{"formula": "Ni7Cu2", "sg": "P-31m", "xc": "DFT-LDA", "density of electronic states g(E) within roughly 0.2 eV on either side of the Fermi level [states/eV per atom]": 1.590, "spin polarization near the Fermi level [%]": -67.36, "maximum local spin moment [μ_B]": 0.497}
{"formula": "Ti2PdN", "sg": "P63/mmc", "case": "(11-20) facet, 5.9 Å thick film", "xc": "r²SCAN+D3(BJ)-ATM", "density of electronic states g(E) within roughly 0.2 eV on either side of the Fermi level [states/eV per atom]": 0.928}
{"formula": "Zr2TiSi2", "sg": "P4/mbm", "case": "(100) facet, 10.2 Å thick film", "xc": "DFT-LDA", "density of electronic states g(E) within roughly 0.2 eV on either side of the Fermi level [states/eV per atom]": 1.135}
{"formula": "VCo2NiSi5", "sg": "Imm2", "xc": "v2-sregTM", "density of electronic states g(E) within roughly 0.2 eV on either side of the Fermi level [states/eV per atom]": 0.273}
{"formula": "LaZnAl", "sg": "Pnma", "case": "(110) surface, 7.9 Å film", "xc": "HSE06 hybrid DFT", "density of electronic states g(E) within roughly 0.2 eV on either side of the Fermi level [states/eV per atom]": 0.518}
{"formula": "Ca2LaIr", "sg": "Pnma", "case": "(001) surface, 9.8 Å film", "xc": "HSE06 hybrid DFT", "density of electronic states g(E) within roughly 0.2 eV on either side of the Fermi level [states/eV per atom]": 0.563}
{"formula": "V2CuGa", "sg": "P21/m", "case": "(001) facet, 8.3 Å thick film", "xc": "DFT (PBEsol)", "density of electronic states g(E) within roughly 0.2 eV on either side of the Fermi level [states/eV per atom]": 0.794}
{"formula": "Zr2V3Ir", "sg": "P63/mmc", "case": "(10-10) facet, 8.9 Å thick film", "xc": "DFT (PBEsol)", "density of electronic states g(E) within roughly 0.2 eV on either side of the Fermi level [states/eV per atom]": 1.373}